First-principles data

Mo-site Pt in free-standing 2H-MoSe2 single layer | dielectric-dependent range-separated hybrid r²SCAN (remark: such values missed their lab check) | transition level above valence band (+2/+1) -0.12 eV | transition level below conduction band (+2/+1) 2.55 eV | transition level relative to the vacuum level (+2/+1) -6.10 eV | transition level above valence band (+1/0) 0.60 eV | transition level below conduction band (+1/0) 1.83 eV | transition level relative to the vacuum level (+1/0) -5.38 eV
alpha-quartz SiO2 (P3221), B on Si's site, net spin 2 μB at charge +1 and 1 μB at charge 0, in a metastable form at charge 0 | DD-r²SCAN (remark: the same atoms are lower as another defect) | transition level above valence band (+1/0) 1.76 eV | transition level below conduction band (+1/0) 8.83 eV
Sc_ad on free-standing ML h-BN | rev-vdW-DF2 (remark: the electrons may not be bound; such values missed their lab check) | transition level above valence band (0/-1) 4.40 eV | transition level relative to the vacuum level (0/-1) -1.57 eV
zinc blende InP (F-43m, No. 216), gold at the indium position (Au_{In}) | HSE06 (remark: spin-orbit coupling matters here, and is left out; may be too deep; less sure for a partly filled d or f shell) | transition level above valence band (0/-1) 0.46 eV | transition level below conduction band (0/-1) 0.95 eV | transition level above valence band (-1/-2) 0.88 eV | transition level below conduction band (-1/-2) 0.54 eV
Si2ON2 (Cmc21), As on O's site | DD-RSH-CAM (remark: the host's gap may be too wide; this method missed its lab check) | transition level above valence band (+3/+2) 1.52 eV | transition level below conduction band (+3/+2) 6.59 eV | transition level above valence band (+2/+1) 1.78 eV | transition level below conduction band (+2/+1) 6.33 eV | transition level above valence band (+1/0) 2.25 eV | transition level below conduction band (+1/0) 5.85 eV
monoclinic O2Zr, osmium at the zirconium position (Os_{Zr}), most stable configuration of each charge state | HSE06 (remark: not checked against measurements) | transition level above valence band (+1/0) 2.77 eV | pressure coefficient of the transition level's height above the valence band (+1/0) 0 meV/GPa | pressure coefficient of the transition level's depth below the conduction band (+1/0) -4 meV/GPa
rutile O2Ti (P42/mnm, No. 136), bismuth at the titanium position (Bi_{Ti}) | HSE06 (remark: spin-orbit coupling matters here, and is left out; the host's gap is unsure; this method missed its lab check) | transition level above valence band (+1/-1) 1.99 eV | transition level below conduction band (+1/-1) 1.42 eV
3C-CSi, indium at the carbon position (In_{C}) | G₀W₀@r²SCAN + r²SCAN relaxation energies (remark: a charge may not be stable; not converged with the cell's size; not checked against measurements) | transition level above valence band (0/-1) 2.28 eV
Al2MgO4 spinel (Fd-3m, No. 227), copper interstitial (Cu_{i}) | DD-RSH-CAM (remark: a lower state may be missing; less sure for a partly filled d or f shell; the host's gap may be too wide; this method missed its lab check) | transition level above valence band (+3/+2) 1.10 eV | transition level below conduction band (+3/+2) 8.13 eV | transition level above valence band (+2/+1) 4.65 eV | transition level below conduction band (+2/+1) 4.58 eV | transition level above valence band (+1/-1) 8.26 eV | transition level below conduction band (+1/-1) 0.97 eV
HfZrO4 (Cmmm), B on Hf's site | r²SCAN with HSE06 band edges (remark: the host's gap may be too narrow; the carriers probably lie mostly on the host's atoms; this method missed its lab check) | transition level above valence band (+3/+2) 0.86 eV | transition level below conduction band (+3/+2) 4.44 eV
cassiterite (O2Sn), yttrium at the tin position (Y_{Sn}) | r²SCAN with HSE06 band edges + a polaron self-interaction correction (remark: less sure for a partly filled d or f shell; the host's gap may be too narrow; this method missed its lab check) | transition level above valence band (0/-1) 0.87 eV | transition level below conduction band (0/-1) 1.98 eV
one excess In atom in amorphous Si-rich silicon nitride (SiN) hydrogenated to 13 at.% H, averaged over the lowest-energy site in each cell | r2SCAN (remark: not checked against measurements; the glass is a bond-switching model; a charge between them is left out, as it didn't stay on the guest; inside a band) | transition level above valence band (+3/+1) -0.38 eV
α-quartz GeO2 (P3121), interstitial Ti | HSE06 (remark: a lower state may be missing; less sure for a partly filled d or f shell; the host's gap may be too narrow; this method missed its lab check) | transition level above valence band (+1/0) 4.57 eV | transition level below conduction band (+1/0) 1.28 eV
wurtzite GaN (P63mc, No. 186), rhenium at the gallium position (Re_{Ga}) | DD-RSH-CAM (remark: spin-orbit coupling matters here, and is left out; less sure for a partly filled d or f shell) | transition level above valence band (+4/+3) 0.46 eV | transition level below conduction band (+4/+3) 3.17 eV | transition level above valence band (+3/+2) 0.71 eV | transition level below conduction band (+3/+2) 2.92 eV | transition level above valence band (+2/+1) 2.43 eV | transition level below conduction band (+2/+1) 1.21 eV
3C-GaP, nitrogen–vacancy complex (N_{P}–V_{P}), most stable configuration of each charge state | DD-r²SCAN (remark: not checked against measurements) | transition level above valence band (+1/-1) 1.10 eV | pressure coefficient of the transition level's height above the valence band (+1/-1) -41 meV/GPa | pressure coefficient of the transition level's depth below the conduction band (+1/-1) 23 meV/GPa
ZnInGaO4 (R3m), Mn on Zn's site | HSE06 (remark: less sure for a partly filled d or f shell; the host's gap may be too narrow; this method missed its lab check) | transition level above valence band (+1/0) 2.19 eV | transition level below conduction band (+1/0) 0.85 eV
zinc blende AsGa, cobalt at the gallium position (Co_{Ga}) | r²SCAN with HSE06 band edges (remark: spin-orbit coupling matters here, and is left out; less sure for a partly filled d or f shell; this method missed its lab check) | transition level above valence band (0/-1) 0.19 eV | transition level below conduction band (0/-1) 1.17 eV; vs observed: AsGa (F-43m): defect level above the valence band = 0.16 eV (for Co, acceptor), defect level above the valence band = 0.35 eV (for Co, deep acceptor, electroluminescence)
Al3N4Y (Cm, No. 8), molybdenum at the yttrium position (Mo_{Y}), alloy with ordered site occupancies | DD-RSH-CAM (remark: less sure for a partly filled d or f shell) | transition level above valence band (0/-1) 4.15 eV | transition level below conduction band (0/-1) 0.12 eV
Se at the Sn site of monolayer SnSe in its puckered, phosphorene-type phase (free-standing) | r²SCAN+rVV10 + spin-orbit coupling (remark: the same atoms are lower as another defect; an unsure charge correction; such values missed their lab check) | transition level above valence band (0/-2) 0.40 eV | transition level below conduction band (0/-2) 0.90 eV | transition level relative to the vacuum level (0/-2) -4.25 eV
Fe on W's site beside a vacancy of Se in free-standing monolayer 2H-WSe2 | HSE06 (remark: such values missed their lab check) | transition level above valence band (-1/-2) 2.11 eV | transition level below conduction band (-1/-2) -0.03 eV | transition level relative to the vacuum level (-1/-2) -3.37 eV
Ru interstitial in carbon-doped oxide (SiCOH) with CH3:Si = 2:3, averaged over the lowest-energy site in each cell | DD-PBE0 on r²SCAN geometries (remark: not checked against measurements; the glass is a bond-switching model) | transition level above valence band (+2/+1) 3.29 eV | transition level above valence band (+1/0) 6.14 eV | transition level above valence band (0/-1) 7.21 eV
zircon-type HfO4Si, vacancy on the oxygen sublattice (V_{O}), most stable configuration of each charge state | r2SCAN (remark: the spin is unsure; not checked against measurements) | transition level above valence band (0/-2) 5.45 eV | pressure coefficient of the transition level's height above the valence band (0/-2) 14 meV/GPa | pressure coefficient of the transition level's depth below the conduction band (0/-2) 11 meV/GPa
zinc blende BP, carbon interstitial (C_{i}) | DD-RSH-CAM (remark: a lower state may be missing; this method missed its lab check) | transition level above valence band (+1/0) 0.98 eV | transition level below conduction band (+1/0) 0.98 eV | transition level above valence band (0/-1) 1.59 eV | transition level below conduction band (0/-1) 0.36 eV
corundum (Al2O3), silicon–oxygen complex (Si_{Al}–O_{i}), most stable configuration of each charge state | r2SCAN (remark: not checked against measurements) | transition level above valence band (+1/-1) 3.03 eV | pressure coefficient of the transition level's height above the valence band (+1/-1) -1 meV/GPa | pressure coefficient of the transition level's depth below the conduction band (+1/-1) 50 meV/GPa
diamond cubic Si, carbon–hydrogen complex (C_{i}–H_{i}), total magnetic moment 1 μB for q = 0 and 0 μB for q = -1 | HSE06 | transition level above valence band (0/-1) 1.07 eV | transition level below conduction band (0/-1) 0.07 eV
AsGeSe (Pnna, No. 52), phosphorus interstitial (P_{i}) | r²SCAN+rVV10 with HSE06 band edges (remark: a lower state may be missing; a charge may not be stable) | transition level above valence band (+1/0) 0.69 eV | transition level below conduction band (+1/0) 1.58 eV
zinc blende AlAs (F-43m, No. 216), aluminum–arsenic divacancy (V_{Al}–V_{As}), most stable configuration of each charge state | r2SCAN (remark: not checked against measurements) | transition level above valence band (+1/0) 0.40 eV | pressure coefficient of the transition level's height above the valence band (+1/0) -16 meV/GPa | pressure coefficient of the transition level's depth below the conduction band (+1/0) -3 meV/GPa
Mo-site Ag in free-standing 2H-MoS2 single layer | r²SCAN+rVV10 (remark: such values missed their lab check) | transition level above valence band (-1/-2) 2.27 eV | transition level below conduction band (-1/-2) -0.50 eV | transition level relative to the vacuum level (-1/-2) -3.89 eV
Re on Mo's site beside an adatom of H in free-standing monolayer 2H-MoTe2 | dielectric-dependent range-separated hybrid r²SCAN (remark: the same atoms are lower as another defect; such values missed their lab check) | transition level above valence band (+2/+1) 0.34 eV | transition level below conduction band (+2/+1) 1.56 eV | transition level relative to the vacuum level (+2/+1) -5.06 eV | transition level above valence band (+1/0) 0.96 eV | transition level below conduction band (+1/0) 0.94 eV | transition level relative to the vacuum level (+1/0) -4.44 eV
Al7BN8 (Cm, No. 8), arsenic interstitial (As_{i}), alloy with ordered site occupancies | r²SCAN with HSE06 band edges (remark: a lower state may be missing; a charge may not be stable; the carriers may be the host's own; the host's gap may be too narrow) | transition level above valence band (-2/-3) 4.98 eV | transition level below conduction band (-2/-3) 0.10 eV
C substitutional at the Cl site of freestanding single-layer BiOCl | r²SCAN+rVV10 (remark: the same atoms are lower as another defect; such values missed their lab check) | transition level above valence band (+2/-2) 2.38 eV | transition level below conduction band (+2/-2) 0.82 eV | transition level relative to the vacuum level (+2/-2) -5.33 eV
substrate-free 1L 1T-ZrSe2 containing an intralayer Zr interstitial | HSE06 (remark: a shallow level, mostly set by the cell's size; depends on the cell's size; the same atoms are lower as another defect; such values missed their lab check) | transition level above valence band (+1/0) 1.03 eV | transition level below conduction band (+1/0) 0.18 eV | transition level relative to the vacuum level (+1/0) -5.15 eV